DFT results

formula, space group, system, functional, result
Si2CGe, "Cmm2, #35", "neutral vacancy on the C sublattice (V_C) (site 2 of 2), 32-atom cell", GGA-PBEsol, N(E) within ~0.4 eV of EF 0.136 states/eV per atom
Ca4Ir, Pm-3m, "Au substituting for Ir, 1 in 8", GGA-PBEsol, N(E) within ~0.4 eV of EF 0.661 states/eV per atom
Ta5Nb3C2N2, P3m1, -, r²SCAN-L, N(E) within ~0.4 eV of EF 0.388 states/eV per atom
HfPtAl, "P-62m, #189", "substitutional Co on the Pt site (Co_Pt) (next to 3 Al and 6 Hf), 1 in 9", rMS-RPBEl, N(E) within ~0.4 eV of EF 0.360 states/eV per atom
TiCu2Al, Fm-3m, "V substituting for Ti, 25% V", SCAN, N(E) within ~0.4 eV of EF 0.419 states/eV per atom; spin polarization P close to the Fermi level 23.03 %; maximum local spin moment 2.083 μ_B
Hf15Te10Br2, "Cm, #8", middle pair, r²SCAN+rVV10, N(E) within ~0.4 eV of EF 0.489 states/eV per atom
VMoSe3Te, "Imm2, #44", -, rev-vdW-DF2, N(E) within ~0.4 eV of EF 0.448 states/eV per atom; spin polarization P close to the Fermi level -16.80 %; maximum local spin moment 0.807 μ_B
Zr3AlCN, "P-3m1, #164", "substitutional Ta on the Zr site (Ta_Zr) (next to 3 C), 1 in 18", MS-B86bl, N(E) within ~0.4 eV of EF 0.367 states/eV per atom
Na19Li12Mg, "Fm-3m, #225", -, r²SCAN-L, N(E) within ~0.4 eV of EF 0.502 states/eV per atom
Pt2SSe3, P3m1, "Br substituting for Se (site 1 of 3), 3.7% Br", SCAN, N(E) within ~0.4 eV of EF 0.258 states/eV per atom
Ti5Si3, "P6_3/mcm, #193", "substitutional Cu on the Si site (Cu_Si), 16.7% Cu", DFT-LDA, N(E) within ~0.4 eV of EF 0.871 states/eV per atom
Ba3ScBi2O9, "P-3m1, #164", "neutral antisite Sc on the Ba sublattice (Sc_Ba) (site 2 of 2), 30-atom cell", MS-PBEl, N(E) within ~0.4 eV of EF 0.057 states/eV per atom
HfZr2Rh2NiAl3, "Cm, #8", -, r²SCAN+SOC, N(E) within ~0.4 eV of EF 0.518 states/eV per atom
Zn2In3, P63/mmc, "neutral Zn vacancy, 30-atom cell", GGA-PBEsol, N(E) within ~0.4 eV of EF 0.390 states/eV per atom
Fe3Pt2Ni3, P4mm, "Ga substituting for Fe (next to 6 Fe, 2 Ni and 4 Pt), 1 in 12", GGA-PBEsol, N(E) within ~0.4 eV of EF 0.996 states/eV per atom; spin polarization P close to the Fermi level -39.79 %; net spin magnetization integrated over the cell 40.45 μ_B; maximum local spin moment 2.878 μ_B
D022 TaAl3, "I4/mmm, #139", "substitutional Zr on the Ta site (Zr_Ta), 1 in 9", GGA-PBEsol, N(E) within ~0.4 eV of EF 0.205 states/eV per atom